First-principles data

Within vdW-DF3-opt1, the (100) surface of BaBiS2F (P4/nmm) (10.5 Å film) (remark: doubtful: it includes the strain energy of another functional's geometry) is found to have a specific surface energy of 0.67 J/m².
The (110) surface plane of Hf1 Ni1 Rh1 Sn1 (No. 216) (thickness t = 4.5 Å) was studied in HSE06 hybrid DFT (remark: doubtful: it includes the strain energy of another functional's geometry), where its specific surface energy equals 1.52 J/m².
The (001) surface plane of As2 Hf1 Ni1 (No. 62) (thickness t = 13.0 Å) was studied in optB88-vdW (remark: doubtful: it includes the strain energy of another functional's geometry), where its specific surface energy equals 1.47 J/m².
The (100) surface plane of ordered Ga0.6Al0.4Sb (No. 5) (thickness t = 9.7 Å) was studied in DFT (PBEsol), where its specific surface energy equals 0.70 J/m².
Within PET-OMAD-S (machine-learned potential), the (11-20) surface plane of Bi1 Li1 Sn3 Te5 (No. 160) (thickness t = 6.6 Å) is found to have a specific surface energy of 0.48 J/m².
The (110) surface plane of Al1 Ga1 In1 P3 (No. 36) (thickness t = 3.9 Å) was studied in HSE06 hybrid DFT, where its specific surface energy equals 0.60 J/m².
Within TM, the (010) surface plane of La1 N2 O1 Ta1 (No. 57) (thickness t = 8.4 Å) (remark: doubtful: it includes the strain energy of another functional's geometry) is found to have a specific surface energy of 1.56 J/m².
Within HSE03, the (11-20) surface plane of Hf1 N4 Nb1 Zr2 (No. 160) (thickness t = 4.8 Å) (remark: doubtful: it includes the strain energy of another functional's geometry) is found to have a specific surface energy of 2.76 J/m².
Within DFT (PBEsol), the (010) surface plane of ordered Ge0.5Si0.5O2 (No. 7) (thickness t = 21.2 Å) is found to have a specific surface energy of 1.52 J/m².
The (110) surface plane of Li1 Nb1 Os1 Sn1 (No. 216) (thickness t = 6.7 Å) was studied in r2SCAN+D3(BJ)-ATM+SOC (remark: doubtful: it includes the strain energy of another functional's geometry), where its specific surface energy equals 2.28 J/m².
Within SevenNet-0 (machine-learned potential), the (010) surface plane of Ag1 Ga1 S3 Zn1 (No. 8) (thickness t = 3.8 Å) is found to have a specific surface energy of 0.24 J/m².
Within SOGGA, the (100) surface plane of Mo10 W1 (No. 12) (thickness t = 14.3 Å) (remark: doubtful: it includes the strain energy of another functional's geometry) is found to have a specific surface energy of 3.54 J/m².
The (10-10) surface plane of Ag2 Ba1 In4 Pd1 (No. 166) (thickness t = 6.7 Å) was studied in HSE06 hybrid DFT (remark: doubtful: it includes the strain energy of another functional's geometry), where its specific surface energy equals 0.73 J/m².
The (010) surface plane of Cd2 O6 W1 Zn1 (No. 14) (thickness t = 8.2 Å) was studied in PET-MAD-S 1.6+D3(BJ) (machine-learned potential), where its specific surface energy equals 1.28 J/m².
Within r2SCAN+SOC, the (001) surface plane of Nb2 Ta1 (No. 139) (thickness t = 19.7 Å) is found to have a specific surface energy of 2.43 J/m².
The (001) surface of cotunnite-type MnF2 (Pnma) (10.3 Å film) was studied in HSE06 hybrid DFT (remark: not the ground state; doubtful: the cells may differ in a second way, such as a distortion that only some of them made, so their differences needn't come from the stated change), where its specific surface energy equals 0.10 J/m².
Within DFT-LDA, the (110) surface of Ta5W4Cu (P4/mmm) (4.5 Å film) (remark: doubtful: it includes the strain energy of another functional's geometry) is found to have a specific surface energy of 3.22 J/m².
The (010) surface plane of Al1 Ge1 Pt4 Sc2 (No. 38) (thickness t = 3.5 Å) was studied in DFT (PBEsol), where its specific surface energy equals 1.63 J/m².
The (110) surface plane of Ir1 Mo1 Ta1 Ti1 (No. 216) (thickness t = 6.6 Å) was studied in r2SCAN meta-GGA, where its specific surface energy equals 2.95 J/m².
The (100) surface plane of Ag2 Sr1 Zn2 (No. 129) (thickness t = 8.9 Å) was studied in BEEF-vdW (remark: doubtful: it includes the strain energy of another functional's geometry), where its specific surface energy equals 0.66 J/m².
Within vdW-DF-cx, the (11-20) surface plane of C2 Hf3 N2 Zr1 (No. 160) (thickness t = 6.5 Å) (remark: doubtful: it includes the strain energy of another functional's geometry) is found to have a specific surface energy of 3.65 J/m².
The (10-10) surface plane of As1 Pt1 (No. 194) (thickness t = 13.4 Å) was studied in PET-MAD-S 1.6 (machine-learned potential), where its specific surface energy equals 0.66 J/m².
The (100) surface plane of Ag5 Pd1 (No. 65) (thickness t = 8.1 Å) was studied in HSE06 hybrid DFT (remark: doubtful: it includes the strain energy of another functional's geometry), where its specific surface energy equals 0.91 J/m².
The (100) surface plane of Mo1 Ta1 W1 (No. 42) (thickness t = 4.8 Å) was studied in DFT (PBEsol), where its specific surface energy equals 3.77 J/m².
The (10-10) surface plane of Cu3 La2 Si1 (No. 194) (thickness t = 9.5 Å) was studied in HSE06 hybrid DFT (remark: doubtful: it includes the strain energy of another functional's geometry), where its specific surface energy equals 0.94 J/m².
The (110) surface plane of Ag2 In3 Sn2 (No. 12) (thickness t = 8.4 Å) was studied in SG4 (remark: doubtful: it includes the strain energy of another functional's geometry), where its specific surface energy equals 0.50 J/m².
The (11-20) surface of TaVCrC2 (R3m) (7.4 Å film) was studied in PET-OMat-S (machine-learned potential), where its specific surface energy equals 2.94 J/m².
Within DFT (PBEsol), the (100) surface plane of Bi1 Ir1 Sb1 (No. 14) (thickness t = 12.2 Å) is found to have a specific surface energy of 0.94 J/m².
Within optPBE-vdW, the (110) surface of MgTi2Mo (P4/mmm) (4.5 Å film) is found to have a specific surface energy of 1.70 J/m².
Within HSE06 hybrid DFT, the (110) surface of HgSb2 (I41/amd) (4.1 Å film) (remark: doubtful: it includes the strain energy of another functional's geometry) is found to have a specific surface energy of 0.01 J/m².
The (100) surface of CaRhGa3 (I4mm) (10.5 Å film) was studied in r2SCAN+rVV10, where its specific surface energy equals 1.23 J/m².
Within optB88-vdW, the (110) surface plane of Ba1 La2 Zn3 (No. 123) (thickness t = 5.3 Å) (remark: doubtful: it includes the strain energy of another functional's geometry) is found to have a specific surface energy of 1.05 J/m².